Simulation summary

r2SCAN predicts that tetragonal intermetallic CaMg<sub>3</sub>Sc<sub>2</sub>Ag<sub>6</sub> in #107 has a mass density of 5.907 g cm⁻³, an average nearest-neighbour interatomic distance of 2.892 Å, a unit cell dimension a of 4.830 Å, a unit-cell edge length c of 20.49 Å, an average distance from Ca to its 14 nearest neighbors of 3.235 Å and an average distance from Mg to its 14 nearest neighbors of 3.144 Å.
r2SCAN gives Zr2S in P63/mmc a mass density of 5.808 g cm⁻³, an average nearest-neighbour interatomic distance of 2.653 Å, a unit cell dimension a of 3.446 Å, a unit-cell edge length c of 11.92 Å and a ⟨d<sub>NN</sub>⟩ (S site, 6-fold coordination) of 2.653 Å.